Q: What does r2SCAN give for a neutral O vacancy defect (Vac<sub>O</sub>) in orthorhombic Sc<sub>3</sub>IrO in Cmcm (30-atom supercell)?
A: The density of electronic states g(E) within roughly 0.4 eV on either side of the Fermi level is 0.737 states/eV per atom.

Task: estimate the PBEsol+DMFT result for NiSb2 in Pa-3.
Answer: largest screened d-shell local moment in the paramagnetic phase 0.021 μ_B, largest instantaneous d-electron local moment 0.990 μ_B and m*/m<sub>band</sub> 1.082

Task: estimate the HSE06 result for a S atom occupying a P lattice site (S<sub>P</sub>) (8-fold site) in triclinic La<sub>2</sub>Cu<sub>2</sub>P<sub>3</sub> in P-1 (1/12 substitution).
Answer: density of electronic states g(E) within roughly 0.4 eV on either side of the Fermi level 0.214 states/eV per atom

Task: estimate the PET-MAD-S 1.6 (machine-learned potential) result for triclinic Cs<sub>2</sub>Rb<sub>2</sub>AgAu<sub>3</sub>S<sub>2</sub>Se<sub>2</sub> in P1.
Answer: polycrystalline shear wave velocity 1.077 km/s and Debye temperature Θ<sub>D</sub> from the average sound velocity 107.8 K

Task: estimate the LDA result for a Cu atom occupying a Ti lattice site (Cu<sub>Ti</sub>) in titanium dioxide-II in Pbcn (12.5% Cu-doped).
Answer: total spin moment m<sub>s</sub> of the cell 1.014 μ_B and maximum site-projected spin moment 0.435 μ_B

Task: estimate the PBEsol result for orthorhombic CaIrAu in Imma.
Answer: computed bandgap energy 0.00 eV

Q: What does v2-sregTM give for the tetragonal CaRhPtGa<sub>2</sub> (100) surface in P4/nmm (8.5-Å-thick slab)?
A: The density of electronic states g(E) within roughly 0.2 eV on either side of the Fermi level is 0.407 states/eV per atom.

Q: What does PET-MAD-S 1.6 (machine-learned potential) give for Al substituting for Ga in Mg2Ir5GaB2 in P4/mbm (1 in 4)?
A: The ΔE<sub>sub</sub> is -0.87 eV.

Q: What does HSE06 give for NbW3Al2N6 in R3?
A: The density of electronic states g(E) within roughly 0.4 eV on either side of the Fermi level is 0.265 states/eV per atom, the Hill shear modulus is 60.12 GPa, the Young's modulus (Voigt–Reuss–Hill average) is 168.0 GPa, the C<sub>11</sub> is 405.0 GPa, the C<sub>12</sub> is 203.6 GPa and the C<sub>13</sub> is 166.7 GPa.

Task: estimate the BEEF-vdW result for tetragonal Pd<sub>4</sub>Cu<sub>5</sub> in I4/mmm (remark: doubtful: it includes the strain energy of another functional's geometry).
Answer: ΔE<sub>f</sub> -0.07 eV atom⁻¹

Task: estimate the MACE-MPA-0+D3(BJ) (machine-learned potential) result for a neutral Ti-on-Ca antisite in CaPbTi2O6 in Amm2 (40-atom cell, from the pure elements).
Answer: formation energy E<sub>f</sub> 2.37 eV

Task: estimate the SevenNet-l3i5 (machine-learned potential) result for hexagonal Ti<sub>2</sub>FeAl<sub>3</sub> in P6<sub>3</sub>/mmc.
Answer: B<sub>0</sub> 137 GPa

Task: estimate the PBEsol result for monoclinic AgHg<sub>2</sub>GaSe<sub>3</sub>S in Cm.
Answer: Hill shear modulus 16.61 GPa, Young's modulus (Voigt–Reuss–Hill average) 45.36 GPa, highest Γ-point phonon frequency of the simulation cell 309.6 cm^-1, excess enthalpy over a mechanical mixture of I-42m AgHg<sub>2</sub>GaSe<sub>4</sub> and I-42m AgHg<sub>2</sub>GaS<sub>4</sub> 2.236 meV atom⁻¹, Voigt-Reuss-Hill Poisson ratio ν<sub>VRH</sub> 0.366 and longitudinal wave speed c<sub>L</sub> in a polycrystal 3.383 km/s

Q: What does PBEsol give for the tetragonal K<sub>2</sub>SCl<sub>4</sub>Br<sub>2</sub> (101) surface in I4/m (5.7-Å-thick slab)?
A: The ionization potential is 6.40 eV.

Q: What does HSE06 give for Ag substituting for Au (5-fold site) in Ba2Au3Zn4Ge in P-4m2 (6.67% Ag)?
A: The density of electronic states g(E) within roughly 0.4 eV on either side of the Fermi level is 0.393 states/eV per atom.

Q: What does LDA give for a 2D sheet of monoclinic Zr<sub>4</sub>Se<sub>3</sub>Te<sub>5</sub> in Pm (number of layers: 1)?
A: The density of electronic states g(E) within roughly 0.2 eV on either side of the Fermi level is 0.226 states/eV per atom.

Q: What does PBEsol+DMFT give for a neutral Ag vacancy (site 1 of 3) in CoAg3Al3 in R3m (28-atom cell)?
A: The largest screened d-shell local moment in the paramagnetic phase is 0.583 μ_B and the largest instantaneous d-electron local moment is 1.500 μ_B.

Task: estimate the PBEsol result for the (100) surface of SmSF in P4/nmm (5.8 Å film).
Answer: density of electronic states g(E) within roughly 0.2 eV on either side of the Fermi level 2.723 states/eV per atom, spin polarisation near the Fermi level 99.77 % and maximum site-projected spin moment 5.184 μ_B

Q: What does r²SCAN+rVV10 give for the trigonal RbLiRhF<sub>6</sub> (11-20) surface in P312 (5.3-Å-thick slab)?
A: The computed bandgap energy is 0.50 eV.

Q: What does rev-vdW-DF2 give for the tetragonal CsLiI<sub>2</sub> (100) surface in P4/nmm (11.0-Å-thick slab)?
A: The computed smallest direct gap is 3.568 eV.

Task: estimate the HSE06 result for orthorhombic Cs<sub>2</sub>PdS<sub>2</sub> in Immm.
Answer: computed widest gap in the density of states around E<sub>F</sub> 2.230 eV and computed E<sub>LUMO</sub> − E<sub>HOMO</sub> 2.230 eV

Task: estimate the PET-OMat-S (machine-learned potential) result for neutral Pt on the Se site (Pt<sub>Se</sub>) (site 1 of 2) in a sheet of Pt<sub>2</sub>SSe<sub>3</sub> (supercell size: 24 atoms, reference: pure elements).
Answer: formation energy E<sub>f</sub> 2.14 eV

Q: What does r2SCAN give for MgYCo2Cu2 in Imm2?
A: The calculated density is 6.711 g/cm³, the average distance from each atom to its closest neighbor is 2.574 Å, the lattice constant a is 4.807 Å, the lattice constant b is 5.057 Å, the lattice parameter c is 7.292 Å and the average distance from Cu to its 6 nearest neighbors is 2.525 Å.

Task: estimate the SG4 result for a neutral Zn vacancy defect (Vac<sub>Zn</sub>) (4-fold site) in tetragonal Ba<sub>2</sub>Pd<sub>4</sub>Zn<sub>3</sub>Ga in P-4m2 (supercell size: 30 atoms, reference: pure elements) (remark: doubtful: it includes the strain energy of another functional's geometry).
Answer: formation energy E<sub>f</sub> 1.23 eV